According to GGA-PBE, AgAl3(1 0 0) surface (C2/m) (14.3 Å thick film) has a surface energy γ of 0.67 J/m^2.
According to TPSS, Y6GaB2Pb (P4/mmm) has a N(E) within ~0.4 eV of EF of 0.573 states/eV per atom.
At the GGA-PBE level, the (11-20) surface of GaAlNAs (R3m) (3.5 Å film) shows an IP of 5.43 eV.
According to GGA-PBE, CsNa2BO3(1 0 0) surface (Pmmn) (5.9 Å thick film) has an average nearest-neighbor distance of 1.846 Å, a film thickness (nucleus to nucleus) of 5.276 Å and a minimum interatomic distance of 1.377 Å.
At the PET-OMAD-S (machine-learned potential) level, PbSnSTe(11-20) surface (R3m) (4.4 Å thick film) shows a surface energy γ of 0.23 J/m^2.
According to GGA-PBEsol, a P-on-Se substitution (P_{Se}) in PdSbSe (P213) (substitution level 1/8) has a unit-cell edge length a of 6.283 Å, a ⟨d⟩ from the doped site to its 4 NNs of 2.497 Å and a relative change in volume per atom of -1.371 %.
At the r2SCAN meta-GGA level, HfTa2Si6 (C222) shows a N(E) within ~0.2 eV of EF of 0.196 states/eV per atom.
According to GGA-PBEsol, the (0 0 1) surface plane of open-framework silicon (Si24) (slab thickness 19.0 Å, H-passivated) has a γ (relative to bulk and molecular H2) of 0.098 J/m^2.
According to GGA-PBE, HfZrSi2 (Pmn21) has a N(E) within ~0.4 eV of EF of 0.287 states/eV per atom.
At the PET-MAD-S 1.6 (machine-learned potential) level, TiWCN (P3m1) shows a V/N of 10.2 Å³/atom.
At the PBE+D3(BJ) level, a sheet of NbMoSe4 (Cm) (layer number N = 1) shows a N(E) within ~0.2 eV of EF of 0.680 states/eV per atom.
According to r2SCAN meta-GGA, SiC2 (silicon dicarbide) (P-3m1) has a calculated Eg^dir of 2.353 eV.
According to GGA-PBE, a (001) film of RhGe (about 10 Å thick) has a workfunction of 4.48 eV.
At the PET-OMAD-S (machine-learned potential) level, InGa2Al3As3P3 (P1) shows a V/N of 22.3 Å³/atom.
According to PET-MAD-S 1.6 (machine-learned potential), a neutral Zr vacancy in ZrSi2 (Cmcm) (30-atom cell, Si-rich) has a defect formation enthalpy ΔHf of 2.03 eV.
According to GGA-PBE, K2HCl (R-3m) has a bulk modulus B of 15 GPa.
At the GGA-PBEsol level, the (010) surface of IrCS4 (P21/c) (5.7 Å film) shows an average nearest-neighbor distance of 1.856 Å, a film thickness (nucleus to nucleus) of 4.611 Å and a minimum interatomic distance of 1.576 Å.
According to r2SCAN meta-GGA, NbWMo (P3m1) has a N(E) within ~0.4 eV of EF of 0.487 states/eV per atom.
According to vdW-DF-cx, a Cl-on-S substitution (Cl_{S}) (site 3 of 5) in TaMo3S5Se3 (Pm) (with 20% chlorine) (remark: doubtful: the average over energy may be far from the value at the Fermi level itself, and can even change the other way) has a N(E) within ~0.4 eV of EF of 0.027 states/eV per atom.
At the EAM (force field) level, NiCu9 (P-6m2) shows a C44 of 32.03 GPa and a Poisson's ratio νH in the Hill approximation of 0.345.
According to GGA-PBE, a Si-on-As substitution (Si_{As}) in In3N2As (P63mc) (with 16.7% silicon) (remark: doubtful) has a net spin magnetization integrated over the cell of 0.309 Bohr magnetons and a highest spin moment of any atom of 0.043 Bohr magnetons.
At the GGA-PBE level, the (11-20) surface of Ta2W2CN3 (P3m1) (7.3 Å film) (remark: doubtful: it includes the strain energy of another functional's geometry) shows a surface energy γ of 2.91 J/m^2.
At the GGA-PBEsol level, Ga2AlPAs2(0 1 0) surface (Imm2) (5.9 Å thick film) shows an IP of 5.40 eV.
According to TPSS, P substituting for N in TaWN2 (P-6m2) (1 in 18) has a N(E) within ~0.4 eV of EF of 0.389 states/eV per atom.